We ran HSE06 on a Ga_{Zr} center in monoclinic zirconium(IV) oxide (P21/c) (charge 0, spin 1/2, about C1 symmetry, nucleus: Zr with 7 O at 2.05 to 2.29 Å, 2.29 Å from the atom with the most spin) (remark: a lower, rearranged state exists; the isotropic part lacks core polarization) and found that its ⁹¹Zr dipolar hyperfine term T (A∥ = a_iso + 2T) is 0.58 MHz.